Computed values

| formula | case | theory | electron affinity (EA) [eV] |
|---|---|---|---|
| chalcopyrite zinc tin nitride(110) surface | 10.0 Å thick layer | AM05 | 4.62 |